First-principles data

Compound  Case  Method  Remark  Surface energy [J/m²]
the (100) surface of non-polar orthorhombic (Pbcn) HfO2  with water at a chemical potential of -1.0 eV from a free molecule's energy at 0 K, lowest termination found  r²SCAN+rVV10  this method missed its lab check  1.05